PBEsol predicts that a neutral Si vacancy (V_Si) in Hf4NiSi [I422] (supercell size: 24 atoms) has a density of states N(E) averaged over approximately EF ± 0.4 eV of 1.099 states/eV per atom. r2SCAN gives Sr2Pb4TeSe5 [C2] a hole effective mass (harmonic mean over directions) of 0.256 m0 and a ΔH_mix relative to SrPb2Te3 (Immm) and SrPb2Se3 (Immm) of 10.26 meV per atom. r2SCAN gives the (11-20) surface of MgZrO3 [R-3] (8.0 Å film) a calculated direct band gap of 4.041 eV. HSE06 gives SrAuSbSe3 [P21/m] (remark: doubtful: it includes the strain energy of another functional's geometry) a heat of formation of -0.8 eV/atom. LC-ωPBE predicts that Zn substituting for Al (site 1 of 2) in In2Al3N5 [C2] (1 in 9) has a calculated highest occupied to lowest unoccupied eigenvalue gap of 5.335 eV, a total spin magnetic moment of the cell of 1 Bohr magnetons and a highest spin moment of any atom of 0.342 Bohr magnetons. HSE06 gives a (100) film of MoIr8 (about 8 Å thick ({110} on the underlying cubic axes), with Co for the outermost Ir) a calculated energy band gap of 0.0 eV. r2SCAN predicts that Ni at the Mn position (Ni_Mn) in full-Heusler MnCo2Al (substitution level 1/8) has a density of states N(E) averaged over approximately EF ± 0.4 eV of 0.742 states/eV per atom, a spin polarization around the Fermi energy of 9.53 %, a total spin magnetic moment of the cell of 32.1 Bohr magnetons and a highest spin moment of any atom of 2.943 Bohr magnetons. mBEEF predicts that a (100)-oriented surface of TlFeS2 [C2/m] (5.0 Å thick layer) has a work function φ of 4.5 eV. HSE06 gives ordered SrNiSn1.75Si0.25 [Cm] a volume of 23 Å^3/atom. BEEF-vdW gives YPt2GaGe [P4/nmm] (remark: doubtful: it includes the strain energy of another functional's geometry) a heat of formation of -0.9 eV/atom. HSE06 gives a neutral Cs vacancy (next to 2 Br, 3 Cl and 1 H) in Cs4HCl2Br [P2/m] (32-atom cell, from the pure elements) (remark: doubtful: it includes the strain energy of another functional's geometry) a defect formation energy of 3.6 eV. r2SCAN predicts that Cd4Hg2SSe5 [R3] has a lattice parameter a of 7.480 angstrom and a cell parameter along the c axis of 21.15 angstrom. SevenNet-0 (machine-learned potential) gives Ca2BiF [P4/nmm] a volume of 25 Å^3/atom. r2SCAN gives a (10-10)-oriented surface of BaCu4As2 [R-3m] (3.6 Å thick layer) a density of states N(E) averaged over approximately EF ± 0.2 eV of 0.336 states/eV per atom. Stillinger-Weber (force field) predicts that HgZn2S3 [Fdd2] (remark: without LO-TO splitting) has an ω_max(Γ) of 459 cm⁻¹. HLE16 gives Pb at the Ge position (Pb_Ge) (site 3 of 3) in wollastonite-type calcium metagermanate (substitution level 1/6) a calculated largest gap near EF of 2.581 eV and a calculated highest occupied to lowest unoccupied eigenvalue gap of 2.581 eV. PBEsol predicts that Co at the Cu position (Co_Cu) in BaCuSn [P-6m2] (substitution level 1/8) has a density of states N(E) averaged over approximately EF ± 0.4 eV of 0.740 states/eV per atom, a spin polarization around the Fermi energy of -5.84 %, a total spin magnetic moment of the cell of 2.135 Bohr magnetons and a highest spin moment of any atom of 1.361 Bohr magnetons. HSE12s predicts that a (100)-oriented surface of Nb3Al2 [P4/mbm] (10.4 Å thick layer) (remark: doubtful: it includes the strain energy of another functional's geometry) has a surface energy of 2.8 J m⁻². HSE06 gives the (101) surface of LuPb2 [I4/mmm] (10.9 Å film) a work function φ of 3.7 eV. vdW-DF3-opt2 predicts that a (10-10)-oriented surface of NaIrS2 [P-3m1] (15.7 Å thick layer) has an electron affinity (EA) of 4.5 eV. MACE-MPA-0+D3(BJ) (machine-learned potential) gives a neutral Se vacancy (V_Se) (next to 2 Cd and 2 Zn) in ordered Cd0.5Hg0.25Zn0.25Se [Amm2] (32-atom cell, chemical potentials of the pure elements) a defect formation energy of 3.0 eV. PBEsol gives AgAu4Sn [C2/m] a spectral reflectance at 589 nm of 72.83 %, a n(589 nm) of 1.705, a k at 589 nm of 4.216, a n(193 nm) of 1.482 and a k at 193 nm of 1.676. vdW-DF-C09 predicts that a (001)-oriented surface of ZnVO3 [P-1] (19.9 Å thick layer) has an electron affinity (EA) of 4.2 eV. vdW-DF2 gives Hf2ZrTiPd4Ge8 [I4mm] (remark: doubtful: it includes the strain energy of another functional's geometry) a ΔH_mix relative to HfTiPd2Ge4 (P4mm) and HfZrPd2Ge4 (P4mm) of 3.670 meV per atom.